Calculated properties

According to r²SCAN+U, monoclinic Al3FeSr2O8 [P2_1, monoclinic] has an atomic volume of 14 Å^3/atom.
According to r²SCAN shifted to the HSE06 gap, monoclinic CaZnS2O8 [C2/m, monoclinic] has a refractive index in the long-wavelength limit of 1.63, a high-frequency dielectric constant of 2.67, a refractive index n (λ = 589 nm) of 1.65, a birefringence Δn at long wavelengths of 0.023, a 589 nm birefringence of 0.023 and a ν_d of 79.